compound	space group	theory	result
MgPtCuGa	No. 216	optPBE-vdW	C44 58.23 GPa; Poisson's ratio ν_H in the Hill approximation 0.406
Pb₄HgTeSe₄	No. 87	PET-OMAD-S (machine-learned potential)	C44 12.05 GPa; Poisson's ratio ν_H in the Hill approximation 0.348; polycrystalline P-wave velocity 2.831 km/s; transverse sound velocity v_t of the polycrystalline aggregate 1.366 km/s; Debye temperature derived from elastic moduli 150.2 K
NaSrGaF₆	No. 149	PET-MAD-S 1.6 (machine-learned potential)	C44 37.35 GPa; Poisson's ratio ν_H in the Hill approximation 0.325; polycrystalline P-wave velocity 4.959 km/s; transverse sound velocity v_t of the polycrystalline aggregate 2.526 km/s; Debye temperature derived from elastic moduli 345.2 K
BaTiNb₂O₈	No. 164	PET-OMAD-S (machine-learned potential)	C44 19.67 GPa; Poisson's ratio ν_H in the Hill approximation 0.339; polycrystalline P-wave velocity 5.015 km/s; transverse sound velocity v_t of the polycrystalline aggregate 2.478 km/s; Debye temperature derived from elastic moduli 323.4 K
AgHg₂AlSe₄	No. 121	SevenNet-l3i5 (machine-learned potential)	C44 18.66 GPa; Poisson's ratio ν_H in the Hill approximation 0.363; polycrystalline P-wave velocity 3.178 km/s; transverse sound velocity v_t of the polycrystalline aggregate 1.472 km/s; Debye temperature derived from elastic moduli 162.5 K
Sr₂Au	No. 225	DFT-LDA	C44 3.55 GPa; Poisson's ratio ν_H in the Hill approximation 0.377
WPt₃	No. 123	PET-OMAD-S (machine-learned potential)	C44 99.48 GPa; Poisson's ratio ν_H in the Hill approximation 0.340; polycrystalline P-wave velocity 4.397 km/s; transverse sound velocity v_t of the polycrystalline aggregate 2.166 km/s; Debye temperature derived from elastic moduli 293.0 K
Ni₃Zn₃Ga	No. 166	PET-OMat-S (machine-learned potential)	C44 34.58 GPa; Poisson's ratio ν_H in the Hill approximation 0.365; polycrystalline P-wave velocity 4.739 km/s; transverse sound velocity v_t of the polycrystalline aggregate 2.182 km/s; Debye temperature derived from elastic moduli 307.9 K
ordered InAs₀.₄Sb₀.₆	No. 119	PET-OMAD-S (machine-learned potential)	C44 28.71 GPa; Poisson's ratio ν_H in the Hill approximation 0.302; Vickers hardness (empirical model) 3.185 GPa; polycrystalline P-wave velocity 3.624 km/s; transverse sound velocity v_t of the polycrystalline aggregate 1.931 km/s; Debye temperature derived from elastic moduli 202.3 K
Y₂RuAl	No. 123	MACE-MPA-0 (machine-learned potential)	C44 49.91 GPa; Poisson's ratio ν_H in the Hill approximation 0.289; polycrystalline P-wave velocity 4.891 km/s; transverse sound velocity v_t of the polycrystalline aggregate 2.663 km/s; Debye temperature derived from elastic moduli 315.9 K
TiNiP	No. 194	PET-OMat-S (machine-learned potential)	C44 81.89 GPa; Poisson's ratio ν_H in the Hill approximation 0.308; polycrystalline P-wave velocity 6.891 km/s; transverse sound velocity v_t of the polycrystalline aggregate 3.630 km/s; Debye temperature derived from elastic moduli 510.1 K
Ti₂Ru₃IrAl₂	No. 119	PET-MAD-S 1.6 (machine-learned potential)	C44 96.18 GPa; Poisson's ratio ν_H in the Hill approximation 0.259; polycrystalline P-wave velocity 6.036 km/s; transverse sound velocity v_t of the polycrystalline aggregate 3.442 km/s; Debye temperature derived from elastic moduli 473.7 K
Zr₂RuRh	No. 225	DFT (PBEsol)	C44 57.84 GPa; Poisson's ratio ν_H in the Hill approximation 0.393; polycrystalline P-wave velocity 5.125 km/s; transverse sound velocity v_t of the polycrystalline aggregate 2.148 km/s; Debye temperature derived from elastic moduli 281.0 K
RbLi₂AsBr₆	No. 148	PET-OMAD-S (machine-learned potential)	C44 4.44 GPa; Poisson's ratio ν_H in the Hill approximation 0.274; polycrystalline P-wave velocity 2.556 km/s; transverse sound velocity v_t of the polycrystalline aggregate 1.426 km/s; Debye temperature derived from elastic moduli 149.6 K
WSiGe	No. 153	PET-OMat-S (machine-learned potential)	C44 103.8 GPa; Poisson's ratio ν_H in the Hill approximation 0.263; polycrystalline P-wave velocity 5.507 km/s; transverse sound velocity v_t of the polycrystalline aggregate 3.123 km/s; Debye temperature derived from elastic moduli 423.7 K
Ca₂AuO₂Br	No. 166	PET-MAD-S 1.6 (machine-learned potential)	C44 16.92 GPa; Poisson's ratio ν_H in the Hill approximation 0.328; polycrystalline P-wave velocity 4.179 km/s; transverse sound velocity v_t of the polycrystalline aggregate 2.114 km/s; Debye temperature derived from elastic moduli 260.2 K
YAu3B2	P6/mmm	PET-OMat-S (machine-learned potential)	C44 55.29 GPa; Poisson's ratio ν_H in the Hill approximation 0.344; polycrystalline P-wave velocity 4.221 km/s; transverse sound velocity v_t of the polycrystalline aggregate 2.058 km/s; Debye temperature derived from elastic moduli 275.2 K
BiSbSSe₂	No. 156	rVV10	C44 8.60 GPa; Poisson's ratio ν_H in the Hill approximation 0.311
Cd3Hg2Se2Te3	R3m	MACE-MPA-0+D3(BJ) (machine-learned potential)	C44 10.29 GPa; Poisson's ratio ν_H in the Hill approximation 0.367; polycrystalline P-wave velocity 2.963 km/s; transverse sound velocity v_t of the polycrystalline aggregate 1.358 km/s; Debye temperature derived from elastic moduli 142.5 K
BaAl₂AgGe	No. 107	PET-MAD-S 1.6 (machine-learned potential)	C44 54.21 GPa; Poisson's ratio ν_H in the Hill approximation 0.215; polycrystalline P-wave velocity 4.511 km/s; transverse sound velocity v_t of the polycrystalline aggregate 2.717 km/s; Debye temperature derived from elastic moduli 315.8 K
Cd₂HgZnS₄	No. 156	Stillinger-Weber (force field)	C44 31.47 GPa; Poisson's ratio ν_H in the Hill approximation 0.290; polycrystalline P-wave velocity 4.710 km/s; transverse sound velocity v_t of the polycrystalline aggregate 2.559 km/s; Debye temperature derived from elastic moduli 296.7 K
CdZn₄Se₂Te₃	No. 160	PET-OMat-S (machine-learned potential)	C44 17.09 GPa; Poisson's ratio ν_H in the Hill approximation 0.301; polycrystalline P-wave velocity 3.622 km/s; transverse sound velocity v_t of the polycrystalline aggregate 1.933 km/s; Debye temperature derived from elastic moduli 210.7 K
CuScCl₄	No. 82	PET-OMAD-S (machine-learned potential)	C44 7.14 GPa; Poisson's ratio ν_H in the Hill approximation 0.147; polycrystalline P-wave velocity 2.103 km/s; transverse sound velocity v_t of the polycrystalline aggregate 1.353 km/s; Debye temperature derived from elastic moduli 148.3 K
LuCu₂GaS₄	No. 82	PET-OMat-S (machine-learned potential)	C44 21.96 GPa; Poisson's ratio ν_H in the Hill approximation 0.383; polycrystalline P-wave velocity 4.381 km/s; transverse sound velocity v_t of the polycrystalline aggregate 1.905 km/s; Debye temperature derived from elastic moduli 232.9 K